Calculated properties

When an isolated slab with 6 metal-atom layers built from bulk antipolar Pbca ZrO2 in the (100) orientation (indexed with a = 10.1 Å, b = 5.3 Å, c = 5.1 Å, coverage of 2 HCl per 27 Å² on each surface) is calculated with one-shot HSE06 on r²SCAN+rVV10 orbitals and geometries (remark: this method missed its lab check; sensitive to the arrangement of H; the k-mesh can miss a band edge), the ionisation energy from the bulk band edge (mean of both faces) is 9.61 eV.
We ran HSE06 on r²SCAN+rVV10 geometries on a free-standing (-101) film of 8 cation layers cut from monoclinic (P21/c) Hf0.5Zr0.5O2 (Hf and Zr in alternate planes, at +1.5% biaxial strain, bare) (remark: not checked against measurements; the k-mesh can miss a band edge) and found that its ionisation energy I (mean of top and bottom faces) is 7.31 eV, its EA (average of both surfaces) is 1.63 eV and its calculated E_gap (counting any surface states) is 5.7 eV.
We ran r²SCAN+rVV10 on a free-standing HfO2 slab (parent phase: monoclinic P21/c, orientation: (010), cation layers: 3) (bare surfaces) (remark: the same calculation in HSE06 missed its lab check; it may have no barrier to the lower form; only metastable; the k-mesh can miss a band edge) and found that its ionisation energy from the bulk band edge (mean of both faces) is 8.17 eV.